| formula | space group | system | theory | remark | result |
|---|---|---|---|---|---|
| WLi₂F₆ | P-31m | ordering with P-31m symmetry, 67% of pairs unlike | OFR2 | doubtful: the average over energy may be far from the value at the Fermi level itself, and can even change the other way | density of states within about 0.4 eV of the Fermi energy 0.900 states/eV per atom |
| Mg₈RhU₂ | P4/mmm | - | DFT (PBEsol) | - | density of states within about 0.4 eV of the Fermi energy 1.856 states/eV per atom; spin polarization ratio near the Fermi energy 58.29 %; maximum atom-resolved spin moment 2.584 Bohr magnetons |
| SnNbHf₂S₈ | P2/m | uniaxial strain ∥ [001]: +1% | DFT-LDA | - | density of states within about 0.4 eV of the Fermi energy 0.273 states/eV per atom |
| Co8Fe4AlSi3 | Pm-3m | - | r2SCAN meta-GGA | - | density of states within about 0.4 eV of the Fermi energy 0.264 states/eV per atom; spin polarization ratio near the Fermi energy 20.48 %; maximum atom-resolved spin moment 3.045 Bohr magnetons |
| CuPd₃Mg₄ | Pmmm | - | DFT (PBEsol) | - | density of states within about 0.4 eV of the Fermi energy 0.353 states/eV per atom; energy relative to the ordered I4/mmm structure -1.291 meV atom⁻¹ |
| Sn₇Ni₂La₃ | Cmmm | uniaxial strain ∥ [010]: -0.8% | r2SCAN meta-GGA | - | density of states within about 0.4 eV of the Fermi energy 0.396 states/eV per atom; longitudinal stress in uniaxial tension (+) or compression (−) -0.943 GPa |
| Mn₃Se₄ | P6₃/m | alternating spin-up and spin-down (0001) planes | DFT (PBEsol) | - | density of states within about 0.4 eV of the Fermi energy 0.600 states/eV per atom; maximum atom-resolved spin moment 3.053 Bohr magnetons; total energy relative to the ferromagnetically initialized calculation -90.66 meV per Mn atom |
| HfZr2VN4 | Cm | - | HSE06 hybrid DFT | - | density of states within about 0.4 eV of the Fermi energy 0.188 states/eV per atom; maximum atom-resolved spin moment 1.889 Bohr magnetons |
| Bi₃Ca₇O₂ | I4/mmm | +1.6% isotropic strain within the (001) plane | r2SCAN meta-GGA | - | density of states within about 0.4 eV of the Fermi energy 0.421 states/eV per atom; ΔE vs. the undeformed cell 2.702 meV atom⁻¹; average in-plane stress (tensile positive) 1.005 GPa |
| Co₈MoNb₂Ta | P3m1 | pressurized to 5 GPa | DFT (PBEsol) | - | density of states within about 0.4 eV of the Fermi energy 1.471 states/eV per atom; spin polarization ratio near the Fermi energy -3.15 %; maximum atom-resolved spin moment 0.283 Bohr magnetons |
| Fe2CoNiGe8 | Immm | -1.6% biaxial strain in the (010) plane | DFT (PBEsol) | - | density of states within about 0.4 eV of the Fermi energy 0.405 states/eV per atom; spin polarization ratio near the Fermi energy 16.24 %; maximum atom-resolved spin moment 0.549 Bohr magnetons; ΔE vs. the undeformed cell 8.665 meV atom⁻¹; average in-plane stress (tensile positive) -5.391 GPa |
| Bi₃Sn₂Au₆Sb | Amm2 | - | HSE12 | - | density of states within about 0.4 eV of the Fermi energy 0.358 states/eV per atom |
| Ag2Sn3Pb | Pn-3m | - | DFT-LDA | doubtful | density of states within about 0.4 eV of the Fermi energy 0.596 states/eV per atom |
| BiLa | Fm-3m | - | HISS | - | density of states within about 0.4 eV of the Fermi energy 0.091 states/eV per atom |
| Mg4Sn2STe5 | P3m1 | - | DFT-LDA | - | density of states within about 0.4 eV of the Fermi energy 0.056 states/eV per atom |
| CuLiNaF₆ | P312 | - | WC | - | density of states within about 0.4 eV of the Fermi energy 0.359 states/eV per atom; spin polarization ratio near the Fermi energy 73.74 %; maximum atom-resolved spin moment 0.466 Bohr magnetons |